the reaction Ti(N(CH3)2)(NH3)(Cp)* → Ti(NH3)(Cp)* + N(CH3)2* on N/Ti-terminated TiN(100); rev-vdW-DF2 (remark: a lower path, on which other bonds change too, may exist); Ti–N distance in the transition state, breaking bond 3.04 angstrom; magnitude of the TS imaginary frequency with the slab atoms held fixed 151 cm⁻¹; Bader charge on the adsorbate in the transition state (net) 0.02 e; zero-point energy correction to the forward activation energy -0.05 eV